{"formula": "Be2HgZnTe4", "sg": "Cm", "xc": "PBEsol", "cell volume per atom [Å³ per atom]": 26}